Simulation summary

With ωB97X-D3(BJ), we obtain for gaseous V(NMe2)2⁻ (quintet, anion of: bis(dimethylamido)vanadium) (remark: a ground state's spin is unsure) a ZPVE of 4.353 eV.